Crystal & Symmetry & Case & Theory & Lattice constant a [Å] & Lattice constant c [Å] & Mean distance from the doped site to its 12 nearest neighbours [Å] & Change in volume per atom [%] \\
\hline
PdRh6Ir & P4/mmm & Cu substitutional on Pd (Cu(Pd)), 1 out of 4 & r2SCAN & 3.807 & 7.632 & 2.692 & -0.606 \\